| crystal | case | functional | remark | lowest removal energy found among the sites, with any ligands supplied by the surface [eV] |
|---|---|---|---|---|
| initially bare monoclinic WO3(001), after replacing 0.9 O per nm² by 2 Br each | removal of one surface atom as WO2Br2(g), 1.08 nm² cell | HSE06//r2SCAN+rVV10 | not checked against measurements; an upper bound | 2.56 |
| (2×1)-reconstructed Ge(100) with one H on every dimer atom after H→F exchange of 4.7 per nm² | removal of one surface atom as GeF4(g), lateral cell area of 1.28 nm² | RPBE//r2SCAN+rVV10 | not checked against measurements; an upper bound | 2.49 |
| O/Ag(111) with 20.8 O atoms nm⁻² adsorbed on the originally clean surface | removal of one surface atom as AgO(g), lateral cell area of 0.86 nm² | r2SCAN+rVV10 | not checked against measurements; a rebuilt layer, which a real surface needn't reach; an upper bound; the slab may be too thin | 3.96 |
| O/Ir(111) with 15.7 O atoms nm⁻² adsorbed on the originally clean surface | removal of one surface atom as IrO3(g), lateral cell area of 0.76 nm² | r2SCAN+rVV10 | not checked against measurements; a rebuilt layer, which a real surface needn't reach; an upper bound | 2.90 |
| Cl/Pd(100) with 3.3 Cl atoms nm⁻² adsorbed on the originally clean surface | removal of one surface atom as Pd(g), lateral cell area of 1.21 nm² | rev-vdW-DF2//r2SCAN+rVV10 | not checked against measurements; an upper bound; its electronic state is in doubt; r2SCAN+rVV10's magnetism here may be an artefact | 4.53 |
| Si(111):OH (1 ML OH on the top Si atoms) after substitution of 7.8 OH nm⁻² by Cl | removal of one surface atom as SiCl2(g), lateral cell area of 1.15 nm² | RPBE//r2SCAN+rVV10 | not checked against measurements; an upper bound | 4.11 |
| 4H-SiC(000-1) terminated by one H per top-layer C atom, after adsorption of 12.2 H nm⁻² | removal of one surface atom as SiH4(g), lateral cell area of 0.98 nm² | HSE06//r2SCAN+rVV10 | not checked against measurements; a rebuilt layer, which a real surface needn't reach; an upper bound; on the hexagonally stacked one of this polytype's two terraces | 3.69 |